compound; symmetry; system; theory; remark; result
gas-phase reaction HfCl3(OiPr) → HfCl3(OH) + propene; -; -; transition-state theory on ωB97M(2)//PBE0-D3(BJ); not checked against measurements; "log10 of the high-pressure-limit rate constant in s⁻¹ at 200 °C -12.5; log10 of the high-pressure-limit rate constant in s⁻¹ at 300 °C -7.9; log10 of the high-pressure-limit rate constant in s⁻¹ at 400 °C -4.7"
glassy InGaZnO4; -; "Zn atom (bonded to 5 O; 3.81 Å from the defect) at an O vacancy (charge +2; the missing O was bonded to 1 Ga and 2 Zn; nearest metals Zn at 2.0 Å, Zn at 2.0 Å, Ga at 2.6 Å, Ga at 2.9 Å and In at 3.7 Å)"; HSE06 on r²SCAN geometries; "such values missed their lab check; a learned potential made the glass; includes a lasting rearrangement of the glass"; ⁶⁷Zn quadrupole coupling C_Q (eQV_zz/h) -26.3 MHz
molybdenum mononitride; Pnma; Co_i; DFT (r2SCAN); "not checked against measurements; the perfect host can distort, which makes this less sure"; E_sol(Co) vs. bulk Co 4.30 eV
monoclinic hafnium oxide; -; P_O, 3-fold O site, q = +5, relaxed to an off-site P_i–V_O-like geometry, no phonon–carrier scattering, defect density 1e20 cm⁻³; PBEsol (partly with r²SCAN force constants) + T-matrix and Boltzmann transport; "the same calculation in r2SCAN missed its lab check on dopants that give free carriers; the host's anharmonic force constants fit less well than usual"; "average phonon-defect scattering rate at 1.5 THz due to the mass difference only 0.0098 ns⁻¹; average phonon-defect scattering rate at 2 THz due to the mass difference only 0.031 ns⁻¹; average phonon-defect scattering rate at 3 THz due to the mass difference only 0.27 ns⁻¹; average phonon-defect scattering rate at 4 THz due to the mass difference only 2.7 ns⁻¹; average phonon-defect scattering rate at 6 THz due to the mass difference only 15 ns⁻¹; average phonon-defect scattering rate at 8 THz due to the mass difference only 28 ns⁻¹"
3C-SiC; F-43m; Gd on Si's site; hybrid DFT (HSE06); "not checked against measurements; 4f levels left out"; "(0/+1) level relative to the valence band maximum 0.36 eV; (0/+1) level's depth below the conduction band minimum 1.86 eV; (-1/0) level relative to the valence band maximum 1.00 eV; (-1/0) level's depth below the conduction band minimum 1.22 eV"
Y2AlGe3 (yttrium aluminum germanide); Pnma; r2SCAN-optimized geometry with lattice parameters b < a < c; PBEsol + Boltzmann transport with a constant mean free path; "the same calculation in r2SCAN missed its lab check; a component's sign depends on the scattering that is assumed; so anisotropic that a polycrystal's value can lie far from the mean"; "ordinary low-field Hall coefficient R_H for B ∥ a at 295 K (negative for electrons) -5.93 ×10⁻¹⁰ m³/C; ordinary R_H (B ∥ b, B → 0, 295 K) 1.57 ×10⁻¹⁰ m³/C; ordinary Hall coefficient R_0 in the low-field limit (T = 295 K, H ∥ c, negative for electrons) 4.87 ×10⁻¹⁰ m³/C; direction-averaged initial slope dρ_H/dB of the ordinary Hall resistivity at 295 K (negative if electron-like) 0.170 ×10⁻¹⁰ m³/C"
amorphous SiO2 with 4.1 OH/nm²; -; "tricarbonyl(trimethylenemethane)ruthenium adsorbed on a full inhibitor layer of tris(dimethylamino)(methyl)silane (bound by SiMe(NMe2)3 + H* → SiC5H15N2* + C2H7N; 1.4 per nm²), 1.45 nm² supercell, gas pressure 10 Pa"; transition-state theory on r²SCAN+rVV10; "not checked against measurements; one patch of a glass that a learned potential made; the slab has a lower form; with estimated vibrations"; common logarithm of the fraction of sites occupied by the intact molecule at equilibrium at 250 °C, disregarding reactions -8.3
normal Si-Si bond near the interface between Si(001) and SiO2; -; 0.2 Å into the amorphous SiO2 from interface 2, total charge 0, reaction: Si-Si + HF → Si-F + H-Si; hybrid DFT (HSE06); "one path at one site in one model; not checked against measurements"; "IS energy referenced to the separated reactants, neutral site and gas-phase HF 1.20 eV; relative energy of the final state (zero: separated neutral site and HF gas molecule) 0.05 eV"
(0001)-oriented β-Si3N4 with 6.0 NH2 and 6.0 NH surface species per nm²; -; "band of the torsion of CH3 bonded to N (the lower in wavenumber of 2 such; one mode per cell) at the reacting site after the step N-H* + HfCp(NMe2)3 → N-Hf(C5H5)(NMe2)2* + HNMe2, supercell cross-section 1.5 nm²"; DFT-PBEsol; "such values missed their lab check in r2SCAN+rVV10; the product may have lower forms; less sure, as it couples to atoms that were held"; harmonic frequency 279 cm^-1
the gas-phase dissociative electron attachment e⁻ + SiBr(OMe)3 → SiBr(OMe)2 + OCH3⁻; -; -; ωB97M-V//ωB97X-D3(BJ); not checked against measurements; E_th (thermochemical, 0 K) 3.74 eV
atomic Cl adsorbed on bare rutile SnO2(110); -; adsorbate loading of 0.78 per nm²; HSE06-D3//r²SCAN+rVV10; "not checked against measurements; depends on the slab's thickness"; "adsorption energy (negative if bound) -1.53 eV; adsorption energy referenced to half a gas-phase Cl2 molecule -0.22 eV"
aqueous oxidation of the Si-Si bond of SiH-Si across the dimer of a nine-atom cage cut from Si(100) and capped with H (a cluster model of silicon) by H2O2; -; microsolvated by 3 additional H2O, c(etchant) = 1 mol/L, oxidation in multiple steps; r²SCAN-D4/SMD//B3LYP-D4; "this method missed its lab check; in ωB97M-V/SMD it lies below a neighboring minimum, so is no barrier from that side"; relative Gibbs free energy of TS1 (Si-O bond forming and 2 H transfers, 25 °C, separated reactants set to zero) 89.7 kJ mol⁻¹